First-principles data

Crystal; Symmetry; Case; Theory; Result
ScB3As4; P-4m2, tetragonal; -; PBEsol; volume 16.0 Å3/atom
AlLiCs2Cl6; Fm-3m, cubic; +1.5% biaxial strain in the (111) plane; r2SCAN; "strain energy 1.975 meV/atom; mean in-plane stress σ∥ (positive = tensile) 0.791 GPa"
AlB5N6; R3, rhombohedral; -; GAM; volume 6.7 Å3/atom
rock-salt lanthanum monoxide; Fm-3m, cubic; +3% biaxial strain in the (001) plane; r2SCAN; "electronic density of states near the Fermi level (within about 0.2 eV) 0.530 states/eV per atom; Fermi velocity averaged over the Fermi surface 6.779 10⁵ m/s; free-carrier plasma energy averaged over all directions 6.448 eV; Drude plasma frequency for light polarized in the basal plane 6.389 eV; free-carrier plasma energy in the c direction 6.566 eV; directionally averaged resistivity–mean free path product 9.012 10⁻¹⁶ Ω m²"
Cu2MgSbS4; I-42m, tetragonal; -; vdW-DF3-opt1; formation energy from the elements -0.56 eV atom⁻¹
Al3Ru2; I4/mmm, tetragonal; -; r2SCAN; formation energy from the elements -0.77 eV atom⁻¹
Ga2Au2Se3Te; C2, monoclinic; -; HSE06; volume 26.1 Å3/atom
Sn2RbCsO3; R-3m, rhombohedral; -; HSE06; "unit-cell edge length a 6.152 Å; lattice parameter c 16.33 Å; theoretical density 4.689 g/cm3; average nearest-neighbour interatomic distance 2.366 Å; shortest center-to-vertex distance in the Sn coordination polyhedron 2.048 Å; distance from Sn to its farthest first-shell neighbor 2.048 Å"
In2ScYN4; P2/m, monoclinic; -; r2SCAN; "unit-cell edge length a 5.647 Å; cell length b 3.346 Å; lattice parameter c 5.793 Å; theoretical density 6.770 g/cm3; average nearest-neighbour interatomic distance 2.320 Å; cell angle beta (conventional cell) 110.0 °"
CsO3I; R3m, rhombohedral; -; PBEsol; compression modulus 24 GPa
Zr3Ca2O8; C2/m, monoclinic; -; HSE06; lowest optical phonon frequency at Γ (imaginary shown as negative) 112.7 1/cm
Ga3GdO6; R3, rhombohedral; -2.4% uniaxial strain along [0001]; r2SCAN; lowest optical phonon frequency at Γ (imaginary shown as negative) 124.7 1/cm